Computed values

compound; symmetry; method; result
Ba2Mn2Fe7AlO16; P2; r2SCAN+U; "max. atomic moment 4.22 μB; magnetization 0.00 T; energy change from FM to the most stable non-FM ordering -290 meV per magnetic atom"
Na3AgPd2Te4; Pmn21; r2SCAN+rVV10; bulk elastic modulus 33 GPa
OsNbO4; I41/a; r2SCAN; magnetic moment per atom 0.0 μB/atom
ThAs; Fm-3m; r2SCAN+rVV10; magnetic moment per atom 0.0 μB/atom